* Cs$_{2}$Se$_{2}$ (space group Pbam): HSE06 with spin-orbit coupling HSE06 direct–fundamental gap difference including SOC 0.08 eV, spin–orbit lowering of the HSE06 gap E$_{g}$ 0.03 eV
* Sb3AsS6 (space group Pmc21): HSE06 with spin-orbit coupling HSE06 direct–fundamental gap difference including SOC 0.03 eV, spin–orbit lowering of the HSE06 gap E$_{g}$ 0.02 eV
* Cu$_{2}$In$_{2}$TeS$_{3}$ (space group C2): HSE06 with spin-orbit coupling HSE06 direct–fundamental gap difference including SOC 0.00 eV, spin–orbit lowering of the HSE06 gap E$_{g}$ 0.06 eV
* Ba$_{3}$AlSb$_{3}$ (space group Cmce): HSE06 with spin-orbit coupling HSE06 direct–fundamental gap difference including SOC 0.00 eV, spin–orbit lowering of the HSE06 gap E$_{g}$ 0.17 eV
* SrCd$_{2}$Sb$_{2}$ (space group P-3m1): HSE06 with spin-orbit coupling HSE06 direct–fundamental gap difference including SOC 0.05 eV, spin–orbit lowering of the HSE06 gap E$_{g}$ 0.25 eV
* K2PbIn2O6 (space group Cmcm): HSE06 with spin-orbit coupling HSE06 direct–fundamental gap difference including SOC 0.05 eV, spin–orbit lowering of the HSE06 gap E$_{g}$ -0.01 eV
* Cu$_{2}$Ga$_{2}$Te$_{3}$S (space group C2): HSE06 with spin-orbit coupling HSE06 direct–fundamental gap difference including SOC 0.00 eV, spin–orbit lowering of the HSE06 gap E$_{g}$ 0.16 eV
* cadmium sulfate (space group #63): HSE06 with spin-orbit coupling HSE06 direct–fundamental gap difference including SOC 0.39 eV, spin–orbit lowering of the HSE06 gap E$_{g}$ 0.00 eV
* TaTe$_{2}$Cl$_{6}$ (space group P-1): HSE06 with spin-orbit coupling HSE06 direct–fundamental gap difference including SOC 0.00 eV, spin–orbit lowering of the HSE06 gap E$_{g}$ -0.07 eV
* Ba3Si2As4 (space group C2/c): HSE06 with spin-orbit coupling HSE06 direct–fundamental gap difference including SOC 0.07 eV, spin–orbit lowering of the HSE06 gap E$_{g}$ 0.01 eV
* Ag2CuPTe4 (space group #82): HSE06 with spin-orbit coupling HSE06 direct–fundamental gap difference including SOC 0.02 eV, spin–orbit lowering of the HSE06 gap E$_{g}$ 0.16 eV
* InSbTe$_{3}$ (space group R3m): HSE06 with spin-orbit coupling HSE06 direct–fundamental gap difference including SOC 0.44 eV, spin–orbit lowering of the HSE06 gap E$_{g}$ 0.16 eV
* Cd3Zn2TeSe4 (space group Imm2): HSE06 with spin-orbit coupling HSE06 direct–fundamental gap difference including SOC 0.00 eV, spin–orbit lowering of the HSE06 gap E$_{g}$ 0.07 eV
* Bi$_{2}$ZnO$_{5}$ (space group Pbca): HSE06 with spin-orbit coupling HSE06 direct–fundamental gap difference including SOC 0.00 eV, spin–orbit lowering of the HSE06 gap E$_{g}$ -0.01 eV
* Ag2HgSiSe4 (space group I-42m): HSE06 with spin-orbit coupling HSE06 direct–fundamental gap difference including SOC 0.00 eV, spin–orbit lowering of the HSE06 gap E$_{g}$ 0.02 eV
* BiScSe3 (space group P21/m): HSE06 with spin-orbit coupling HSE06 direct–fundamental gap difference including SOC 0.31 eV, spin–orbit lowering of the HSE06 gap E$_{g}$ 0.68 eV
* AgCuHgSiSe$_{4}$ (space group I-4): HSE06 with spin-orbit coupling HSE06 direct–fundamental gap difference including SOC 0.00 eV, spin–orbit lowering of the HSE06 gap E$_{g}$ 0.07 eV
* Li$_{2}$BaSe$_{2}$ (space group I4/mmm): HSE06 with spin-orbit coupling HSE06 direct–fundamental gap difference including SOC 0.00 eV, spin–orbit lowering of the HSE06 gap E$_{g}$ 0.07 eV
* Ba$_{2}$Pb(AsO$_{4}$)$_{2}$ (space group R-3m): HSE06 with spin-orbit coupling HSE06 direct–fundamental gap difference including SOC 0.22 eV, spin–orbit lowering of the HSE06 gap E$_{g}$ 0.45 eV
* SiTeS (space group I2$_{1}$2$_{1}$2$_{1}$): HSE06 with spin-orbit coupling HSE06 direct–fundamental gap difference including SOC 0.01 eV, spin–orbit lowering of the HSE06 gap E$_{g}$ -0.02 eV
* AgGaS$_{2}$ (space group P3m1): HSE06 with spin-orbit coupling HSE06 direct–fundamental gap difference including SOC 0.31 eV, spin–orbit lowering of the HSE06 gap E$_{g}$ 0.01 eV
* ScInS$_{3}$ (space group Fddd): HSE06 with spin-orbit coupling HSE06 direct–fundamental gap difference including SOC 0.00 eV, spin–orbit lowering of the HSE06 gap E$_{g}$ 0.00 eV
* Mg9Si5 (space group P63/m): HSE06 with spin-orbit coupling HSE06 direct–fundamental gap difference including SOC 0.30 eV, spin–orbit lowering of the HSE06 gap E$_{g}$ 0.00 eV
* SrMg$_{2}$Bi$_{2}$ (space group P-3m1): HSE06 with spin-orbit coupling HSE06 direct–fundamental gap difference including SOC 0.00 eV, spin–orbit lowering of the HSE06 gap E$_{g}$ 0.65 eV